Relaxed structures from a DFT study of Sn on Ga's site next to interstitial H in GaAs (F-43m)

They can include metastable forms, forms that only their symmetry keeps from distorting, and reference structures, such as a clean host or a free molecule. Many lattices were held, and may come from another functional. Learned potentials proposed many of the starting structures, and made any amorphous part.

A supercell with the defect (108 As, 107 Ga, 1 H and 1 Sn atoms), relaxed in r2SCAN:
217
Lattice="0 0 -17.0037 17.0042 0 0 0 -17.0043 0" pbc="T T T"
Ga 5.67 -16.994 -17.002
Ga 11.336 -17 -17.002
Ga 2.832 -14.168 -17.002
Ga 14.166 -14.17 -17.001
Ga 0 -11.341 -16.995
Ga 2.837 -8.512 -16.993
Ga 14.16 -8.504 -17.002
Ga 5.678 -5.671 -16.994
Ga 11.334 -5.667 -17.002
Ga 16.927 -5.635 -16.956
Ga 2.801 -2.756 -16.956
Ga 8.507 -2.834 -16.995
As 1.415 -15.585 -15.585
As 7.087 -15.583 -15.585
As 12.752 -15.586 -15.584
As 4.249 -12.752 -15.586
As 9.917 -12.751 -15.586
As 15.584 -12.756 -15.584
As 1.416 -9.934 -15.572
As 7.079 -9.913 -15.593
As 12.749 -9.921 -15.585
As 4.243 -7.077 -15.579
As 9.918 -7.083 -15.586
As 15.557 -7.092 -15.556
As 7.1 -4.251 -15.572
As 1.414 -4.248 -15.584
As 12.751 -4.249 -15.585
As 4.258 -1.386 -15.556
As 9.922 -1.413 -15.584
As 15.584 -1.414 -15.587
Ga 2.832 -16.986 -14.151
Ga 8.504 -17.002 -14.168
Ga 5.668 -14.166 -14.17
Ga 11.334 -14.168 -14.169
Ga 17.001 -14.172 -14.166
Ga 2.828 -11.348 -14.158
Ga 8.497 -11.331 -14.175
Ga 14.168 -11.338 -14.168
Ga -0.001 -8.511 -14.165
Ga 5.663 -8.497 -14.17
Ga 11.332 -8.502 -14.17
Ga 2.833 -5.667 -14.159
Ga 8.514 -5.662 -14.158
Ga 14.152 -5.666 -14.151
Ga 5.677 -2.834 -14.165
Ga 11.338 -2.831 -14.167
Ga 17 -2.83 -14.167
Ga 14.169 0.001 -14.166
As 9.92 -15.586 -12.752
As 7.086 -12.751 -12.755
As 12.752 -12.754 -12.752
As 4.249 -9.92 -12.754
As 9.917 -9.92 -12.755
As 1.412 -7.085 -12.751
As 7.086 -7.083 -12.754
As 4.251 -4.246 -12.751
As 15.584 -4.249 -12.751
As 1.415 -1.414 -12.751
As 7.088 -1.413 -12.75
As 12.754 -1.416 -12.75
As 4.253 -15.578 -12.747
As 15.587 -15.588 -12.75
As 1.414 -12.762 -12.744
As 15.584 -9.922 -12.75
As 12.744 -7.088 -12.747
As 9.928 -4.249 -12.744
Ga 5.671 -17 -11.336
Ga 2.832 -14.178 -11.329
Ga 8.503 -14.168 -11.338
Ga 14.169 -14.171 -11.335
Ga 5.668 -11.336 -11.34
Ga 11.334 -11.337 -11.338
Ga 17.002 -11.34 -11.334
Ga 2.832 -8.504 -11.338
Ga 8.502 -8.502 -11.34
Ga 14.166 -8.505 -11.336
Ga 5.67 -5.667 -11.338
Ga 11.343 -5.666 -11.329
Ga 17.001 -5.667 -11.335
Ga 2.833 -2.831 -11.335
Ga 8.506 -2.831 -11.335
Ga 14.172 -2.832 -11.331
Ga 11.337 0.001 -11.335
Ga 17.002 -0.002 -11.331
As 1.416 -15.593 -9.913
As 7.088 -15.586 -9.92
As 12.754 -15.588 -9.918
As 4.253 -12.759 -9.928
As 9.92 -12.754 -9.92
As 15.586 -12.756 -9.918
As 1.415 -9.921 -9.921
As 7.087 -9.921 -9.923
As 12.752 -9.922 -9.92
As 4.252 -7.086 -9.924
As 9.925 -7.088 -9.928
As 15.582 -7.084 -9.923
As 12.759 -4.25 -9.913
As 1.416 -4.25 -9.92
As 7.087 -4.249 -9.921
As 4.25 -1.412 -9.923
As 9.922 -1.416 -9.918
As 15.589 -1.419 -9.914
Ga 5.671 -14.17 -8.506
Ga 11.337 -14.171 -8.503
Ga 17.002 -14.176 -8.5
Ga 2.832 -11.355 -8.521
Ga 8.504 -11.338 -8.504
Ga 14.169 -11.34 -8.503
Ga 5.67 -8.504 -8.512
Ga 11.336 -8.504 -8.506
Ga 16.995 -8.503 -8.511
Ga 2.836 -5.67 -8.509
Ga 8.521 -5.666 -8.521
Ga 14.178 -5.667 -8.494
Ga 0.002 -2.836 -8.494
Ga 5.669 -2.825 -8.511
Ga 11.342 -2.832 -8.5
Ga 2.833 -0.007 -8.495
Ga 8.506 0.001 -8.503
Ga 14.172 -0.002 -8.5
As 4.25 -15.583 -7.09
As 9.922 -15.588 -7.086
As 15.589 -15.592 -7.083
As 1.415 -12.755 -7.088
As 7.088 -12.756 -7.089
As 12.754 -12.756 -7.086
As 4.258 -9.95 -7.116
As 9.922 -9.922 -7.089
As 15.584 -9.92 -7.088
As 1.402 -7.079 -7.099
As 7.116 -7.092 -7.116
As 12.749 -7.084 -7.09
As 15.598 -4.256 -7.075
As 4.245 -4.237 -7.099
As 9.921 -4.249 -7.088
As 1.422 -1.427 -7.075
As 7.086 -1.414 -7.088
As 12.758 -1.419 -7.083
Ga 5.669 -16.995 -5.677
Ga 2.833 -14.171 -5.671
Ga 8.506 -14.172 -5.671
Ga 14.172 -14.175 -5.67
Ga 5.677 -11.341 -5.669
Ga 11.338 -11.34 -5.671
Ga 17 -11.339 -5.672
Ga 2.801 -8.55 -5.746
Ga 8.507 -8.511 -5.669
Ga 14.161 -8.503 -5.677
Ga 11.337 -5.667 -5.671
Ga 5.716 -5.635 -5.746
Ga 8.505 -2.83 -5.672
Ga 14.178 -2.836 -5.666
Ga 0.002 -0.008 -5.666
Ga 11.342 -0.002 -5.67
Ga 0.029 -5.65 -5.639
Ga 2.816 -2.863 -5.639
As 4.367 -7.201 -4.45
As 1.416 -15.587 -4.252
As 7.087 -15.585 -4.253
As 12.759 -15.593 -4.252
As 4.251 -12.755 -4.256
As 9.928 -12.762 -4.254
As 15.584 -12.755 -4.253
As 1.414 -9.922 -4.254
As 7.1 -9.934 -4.252
As 12.751 -9.921 -4.253
As 9.921 -7.085 -4.256
As 15.574 -7.079 -4.266
As 7.088 -4.248 -4.254
As 12.753 -4.25 -4.252
As 4.245 -1.404 -4.266
As 9.921 -1.414 -4.253
As 1.483 -4.317 -4.185
As 15.598 -1.427 -4.246
Ga 16.927 -8.55 -2.867
Ga 0.029 -2.863 -2.852
Ga 5.716 -2.757 -2.867
Ga 2.836 -16.998 -2.832
Ga 8.521 -16.986 -2.836
Ga 5.67 -14.168 -2.836
Ga 11.343 -14.178 -2.836
Ga 17.001 -14.171 -2.836
Ga 14.152 -11.355 -2.836
Ga 2.833 -11.347 -2.835
Ga 8.514 -11.348 -2.84
Ga 5.679 -8.513 -2.831
Ga 11.334 -8.504 -2.836
Ga 8.513 -5.667 -2.835
Ga 14.164 -5.67 -2.832
Ga 11.337 -2.831 -2.836
Ga 14.178 -0.008 -2.835
Sn 3.118 -5.952 -2.55
H 4.174 -7.008 -1.493
As 4.252 -15.583 -1.417
As 9.925 -15.578 -1.415
As 15.582 -15.583 -1.418
As 1.412 -12.755 -1.417
As 7.086 -12.752 -1.419
As 12.744 -12.759 -1.415
As 15.557 -9.95 -1.411
As 4.243 -9.926 -1.425
As 9.917 -9.92 -1.419
As 7.092 -7.077 -1.425
As 12.749 -7.086 -1.416
As 9.921 -4.246 -1.417
As 15.574 -4.237 -1.423
As 1.402 -1.404 -1.423
As 7.116 -1.386 -1.411
As 12.749 -1.412 -1.418
As 1.218 -7.201 -1.301
As 4.366 -4.053 -1.302
Ga 16.995 -16.995 0.001
Ga 8.501 -14.166 0
Ga 5.663 -11.336 -0.005
Ga 11.332 -11.335 0
Ga 8.502 -8.497 -0.005
Ga 14.161 -2.825 0.001
